formula; space group; system; theory; remark; result; measured
reaction Ru(acac)2(CO)2* → Ru(acac)(CO)2* + acac* on Ru(10-15) precovered with 1.2 acac per nm²; -; 1.69 nm² cell, acac: acetylacetonate; RPBE//rev-vdW-DF2; "DFT didn't follow the whole path; the reactant is unbound in this method, so this means little; the top lies below the separated reactants or products"; transition-state energy relative to the adsorbed reactant -0.33 eV; -
bare, unpassivated (-111) surface of the monoclinic polymorph of ZrO2; -; Cl atom (bonded to 2 Zr of the surface) of reacted SOCl2 (split into ClOS (on O and Zr) and Cl (on Zr)), coverage = 0.75/nm2; HSE06 ΔSCF on r2SCAN+rVV10 geometries; "not checked against measurements; other products may be lower"; ΔBE(Cl 2p3/2) vs. Cl bonded to S in SOCl2(g) -3.10 eV; -
antipolar o-HfO2 (Pbca) with 3.12% of cation sites occupied by Sr and 3.12% by W; -; zero pressure, one Hf30SrWO64 SQS; HSE06 on r2SCAN+rVV10 geometries; not checked against measurements; calculated bandgap energy (counting any defect levels) 3.77 eV; -
amorphous In-Ga-Zn oxide (In:Ga:Zn = 1:3:2); -; "Ga atom (bonded to 4 O; 2.40 Å from the defect) at interstitial H (charge +1; as a hydroxyl; nearest metals Ga at 2.3 Å, Ga at 2.4 Å, Zn at 2.5 Å, Zn at 2.9 Å and Ga at 3.1 Å)"; LAK on r2SCAN geometries; "such values missed their lab check; a learned potential made the glass; includes a lasting rearrangement of the glass"; nuclear quadrupole coupling constant C_Q of ⁷¹Ga -12.4 MHz; -
an O vacancy with added Cl near the interface of monoclinic HfO2(001) on amorphous SiO2; -; 0.7 Å into the monoclinic HfO2 from interface 1; DFT-HSE06; "one site in one model; shallow levels aren't counted; the defect moves or rebonds away from this site"; "preferred charge state with E_F at the top of the valence band of monoclinic HfO2 1 e; lowest-formation-energy charge state for E_F at the conduction band edge of m-HfO2 -1 e"; -
the gas-phase silylation IrCl(CO)3 + Si2Cl6 → Ir(SiCl3)(CO)3 + SiCl4; -; -; PW6B95-D3(BJ)//ωB97X-D3(BJ); not checked against measurements; H(products) − H(reactants) at 298 K -70.4 kJ/mol; -
gaseous Ge(OH)(iPr-amd); -; name: (N,N'-diisopropylacetamidinato)(hydroxo)germanium; ωB97X-D3(BJ); -; "Hirshfeld charge on Ge 0.24 e; Hirshfeld (stockholder) charge of coordinated OH -0.24 e; ligand Hirshfeld charge, N,N'-diisopropylacetamidinate 0.00 e"; -
pristine Ag(111); -; ordered monolayer of the phosphonic acid C4H11O3P (R-PO(OH)2 → RPO3* + H2, R = butyl), grafting density 3.97 molecules/nm², 2 per simulation cell; BEEF-vdW on rev-vdW-DF2 geometries; not checked against measurements; "reaction energy per molecule relative to the uncoated surface and gas-phase molecules (negative = favorable) 0.42 eV; work function Φ of the uncoated substrate 4.67 eV"; -
a shorted capacitor of polar (Pca21) Hf0.5Zr0.5O2 (001) between W(110) electrodes; -; 8 cation planes thick, ordered alloy, bcc W strained to fit the film, abrupt single-domain model, polarization counted from cubic fluorite, with Mo in place of all the outermost cations and 1 O added for each outermost cation at its top interface, at the bottom electrode; r2SCAN+rVV10; "this method missed its lab check; sensitive to spin; includes any change in the interface's bonding"; "change in the interfacial barrier E_C − E_F on ferroelectric switching (P away from minus toward the electrode) -0.46 eV; effective electrode screening length (λ_eff) -0.036 angstrom"; -
gaseous Bi(NH2)2; -; name: diamidobismuth; binary-encounter-Bethe (BEB) theory on G0W0 levels//ωB97X-D3(BJ); not checked against measurements; "Maxwellian EII rate coefficient at kT_e = 2 eV 9.8e-16 m³/s; Maxwellian EII rate coefficient at kT_e = 3 eV 5.2e-15 m³/s; Maxwellian EII rate coefficient at kT_e = 5 eV 2.4e-14 m³/s; Maxwellian EII rate coefficient at kT_e = 10 eV 9.7e-14 m³/s"; -
interstitial C near the interface of nitrided SiO2 on the polar faces of 4H-SiC; -; 5.4 Å into the 4H-SiC from interface 2, the C face, (000-1), of 4H-SiC against nitrided SiO2, bonded to 1 C + 2 Si at charge +2, bonded to 4 Si at charge -2; DFT-HSE06; "one site in one model; this method missed its lab check"; "defect effective U parameter centered on charge state +1 0.75 eV; defect effective U parameter centered on charge state 0 1.21 eV"; -
amorphous oxide of In and Ga in the atomic ratio 3:1; -; "O atom (bonded to 2 In and 1 Ga; to 3 In and 1 Ga without the defect; 2.52 Å from the defect) at an O vacancy with one H 3.7 Å away (charge -1; as H on metal; the missing O was bonded to 2 In and 1 Ga; the metals nearest to the vacant site are In at 2.0 Å, In at 2.0 Å, In at 3.4 Å, In at 3.4 Å and In at 3.5 Å)"; DFT-r2SCAN; "such values missed their lab check; a learned potential made the glass; metals trap two of the electrons, and in HSE06 such forms are almost never as stable as charge +1"; "¹⁷O quadrupole coupling C_Q (eQV_zz/h) 3.45 MHz; η (EFG) 0.32"; -
hydroxylated (010) face of beta-Ga2O3 bearing 5.8 terminal and 5.8 bridging OH groups per square nanometer; -; "surface Ga atom (bonded to 5 O, and to O of the adsorbate; 1.7 Å below the adsorbate-free surface's top heavy atom) beside the adsorbed product of the step O-H* + AlMe2(OiPr) → O-AlMe(OiPr)* + CH4, coverage = 0.73/nm2"; HSE06 ΔSCF on r2SCAN+rVV10 geometries; "its lab check passed, but had no case like this; its calibration, in a metal, may not carry over; the product may have lower forms"; E_B(Ga 2p3/2) (adsorbate-free surface E_vac = 0, calibrated to one experimental line) 1122.70 eV; -
gaseous CHBr3; -; name: tribromomethane; binary-encounter-Bethe (BEB) theory on G0W0 levels//ωB97X-D3(BJ); not checked against measurements; "electron-impact total ionization cross section (TICS) at 100 eV 14.0 Å²; electron-impact total ionization cross section (TICS) at 200 eV 10.5 Å²; electron-impact total ionization cross section (TICS) at 500 eV 5.88 Å²; electron-impact total ionization cross section (TICS) at 1000 eV 3.49 Å²"; -
titanium trialuminide (TiAl3); I4/mmm, #139; vanadium diffusing by the vacancy mechanism, V substituting for Al together with an Al vacancy as the initial state, whose lowest-energy solute-vacancy complex places V on an Ti site; optB86b-vdW on r2SCAN geometries; "the same calculation in r2SCAN missed its lab check; a lower, disordered structure isn't counted; an upper bound"; activation energy for diffusion with a frozen-in vacancy concentration 0.92 eV; -
zinc-blende boron nitride; -; Si_B, net spin moment: 0 μB for charge +1, 1 μB for charge 0; DD-r2SCAN; one charge is never the lowest (negative U); "trap level E_t − E_v (0/+1) 6.34 eV; trap depth E_c − E_t (0/+1) 0.34 eV"; BN (cubic, F-43m): defect level below the conduction band = 0.24 eV (single crystal, for Si, 298 to 873 K, donor, activation energy from resistance slope, resistance vs temperature), defect level below the conduction band = 0.24 eV (for Si, donor, activation energy)
amorphous In-Ga oxide (In:Ga = 1:1); -; "O atom (bonded to 1 In and 2 Ga; 3.03 Å from the defect) at an O vacancy (charge +2; the missing O was bonded to 1 In and 2 Ga; nearest metals In at 2.2 Å, Ga at 2.4 Å, Ga at 2.8 Å, In at 2.9 Å and In at 3.4 Å)"; LAK on r2SCAN geometries; "such values missed their lab check; a learned potential made the glass; includes a lasting rearrangement of the glass"; ¹⁷O quadrupole coupling C_Q (eQV_zz/h) 4.07 MHz; -
Ir; Fm-3m; Cl off-centre on a vacant Ir site, 108-site supercell; DFT-r2SCAN; not checked against measurements; energy gain relative to interstitial chlorine, with any replaced host atom returned to the bulk 3.86 eV; -
α-cristobalite SiO2(101) with a single-silanol density of 4.9 nm⁻²; -; "reaction In-O-H* + SiH3(NiPr2) → In-O-SiH3* + HNiPr2 (next cycle's ligand exchange; following O-H* + InMe3 → O-InMe2* + CH4 and then O-InMe2* + H2O → O-InMe(OH)* + CH4 and then O-InMe(OH)* + H2O → O-In(OH)2* + CH4; the grafted In is bonded to one O and one OH of the surface), 1.63 nm² supercell"; HSE06-D3(BJ)//r2SCAN+rVV10; "r2SCAN+rVV10 missed its lab check on barriers; a barrierless path may exist; a lower path may exist; the starting surface has a lower form"; "activation energy from the adsorbed state 0.10 eV; ΔE‡ relative to separated reactants -0.48 eV"; -
missing O atom near the interface of a SiO2 film on Ge(001); -; 0.4 Å into Ge from interface 2, 2-fold Ge-coordinated site; HISS; "one site in one model; a metastable level in HSE06; the same calculation in HSE06 missed its lab check"; Fermi energy relative to the Ge VBM at which charge states -1 and -2 are equally stable 0.76 eV; -
Os/W(100) (single adatom); -; -; r2SCAN+rVV10; "this method missed its lab check on metal adatoms; the program warned about an electronic state; the slab's magnetism may be an artefact"; E_b of the adatom relative to the free atom (negative = bound) -8.397 eV; -
hexagonal germania; -; Ti_Ge, charge +1, spin 1/2, about C1 symmetry, nucleus: Ge with 4 O at 1.73 to 1.76 Å, 4.36 Å from the atom with the most spin; DD-PBE0 on HSE06 geometries; "a lower, rearranged state exists; the isotropic part lacks core polarization"; "isotropic hyperfine coupling A_iso of the ⁷³Ge nucleus 0.71 MHz; anisotropic ⁷³Ge hyperfine coupling constant b (A∥ = a + 2b) -0.01 MHz"; -
SiH3SiH2* dissociation to SiH3* + SiH2* on Mo5Si3(110)-Si; -; -; harmonic transition-state theory on RPBE//rev-vdW-DF2; -; "log10 of the forward rate constant in s⁻¹ at 200 °C 7.6; log10 of the forward rate constant in s⁻¹ at 300 °C 8.5; log10 of the forward rate constant in s⁻¹ at 400 °C 9.1"; -
TiN(111), with a full layer of NH in the places of the next N; -; "surface Ti atom (bonded to 3 N, and to 2 F of the adsorbate; 1.0 Å above the adsorbate-free surface's top heavy atom) beside reacted ClF3 (split into ClF2 (on Ti) and F (on Ti)), coverage 1.08 per nm²"; PBEsol ΔSCF on r2SCAN+rVV10 geometries; "its lab check passed, but had no case like this; an idealized termination; its calibration, in a metal, may not carry over; other products may be lower"; Ti 2p3/2 core-level binding energy relative to E_F (calibrated against one experimental peak) 455.95 eV; -